Computed values

We ran ωB97M-V//ωB97X-D3(BJ) on the gas-phase dissociation RhClBr2 → RhClBr + Br (remark: not checked against measurements; a ground state's spin is unsure) and found that its bond dissociation energy at 0 K is 1.50 eV.
When Ru(NH2)2 → Ru(NH2) + NH2 (gas phase) is calculated with r2SCAN-D4//ωB97X-D3(BJ) (remark: not checked against measurements; a ground state's spin is unsure), the bond dissociation energy at 0 K is 3.20 eV.
We ran PBE0-D3(BJ)//ωB97X-D3(BJ) on the gas-phase dissociation SiI(OMe) → SiI + OCH3 (remark: not checked against measurements) and found that its bond dissociation energy at 0 K is 4.43 eV.
We ran B2GP-PLYP-D3(BJ)//ωB97X-D3(BJ) on the gas-phase dissociation P2 → P + P (parent molecule: diphosphorus) (remark: not checked against measurements) and found that its bond dissociation energy at 0 K is 4.87 eV.
We ran CCSD(T)//ωB97X-D3(BJ) on the vapor-phase elimination of atomic Cl from SnClBr3 to give SnBr3 (remark: not checked against measurements) and found that its bond dissociation energy at 0 K is 3.50 eV.
When the vapor-phase elimination of atomic Cl from Y(SiH3)Cl2 to give Y(SiH3)Cl is calculated with r2SCAN-D4//ωB97X-D3(BJ) (remark: not checked against measurements), the bond dissociation energy at 0 K is 5.35 eV.
When the gas-phase dissociation NbCl4(SMe) → NbCl3(SMe) + Cl is calculated with PBE0-D3(BJ)//ωB97X-D3(BJ) (remark: not checked against measurements), the bond dissociation energy at 0 K is 2.91 eV.
We ran ωB97M-V//ωB97X-D3(BJ) on the gas-phase dissociation InEt(hmds) → In(hmds) + C2H5 (hmds: bis(trimethylsilyl)amido) (remark: not checked against measurements) and found that its bond dissociation energy at 0 K is 0.56 eV.